Simulation summary

monoclinic HfO$_2$($\bar{1}$11), OH-terminated with 2.3 terminal and 2.3 bridging groups per nm², where F substitutes for OH at 4.6 per nm², recoil ejection of HfF from the surface, kick along the outward normal to the group HfF as a whole with ligands that it shared with its neighbours, which has 5 Hf-O, 1 Hf-F and 1 F-Hf bonds to the surface and whose Hf lies 1.19 Å below the highest atom, 1.31 nm² cell at 0 K, one trajectory after a recoil of 19.54 eV, the departing fragment being the kicked atoms with any ligands that hung on them, less any that have broken away
functional: r2SCAN molecular dynamics
remark: may be off, as the trajectory didn't conserve energy well
perpendicular kinetic energy of the ejecting fragment, t = 13.5 fs: 17.09 eV
perpendicular kinetic energy of the ejecting fragment, t = 24.76 fs: 13.98 eV
perpendicular kinetic energy of the ejecting fragment, t = 39.91 fs: 10.31 eV
perpendicular kinetic energy of the ejecting fragment, t = 57.35 fs: 6.91 eV
perpendicular kinetic energy of the ejecting fragment, t = 78.63 fs: 3.70 eV
perpendicular kinetic energy of the ejecting fragment, t = 112.2 fs: 2.34 eV